DFT results

1. Ba4Ta2O9 (P63/m, #176), Mo_Ta: r2SCAN with HSE06 band edges zero phonon line (hole capture at charge 0) 3.49 eV, relaxation energy (hole capture at charge 0) 0.99 eV, mean phonon energy (hole capture at charge 0) 70 meV, lower bound on the Huang Rhys factor (hole capture at charge 0) 14.1, classical barrier to nonradiative capture (hole capture at charge 0) 1.58 eV, emission peak if radiative (hole capture at charge 0) 2.50 eV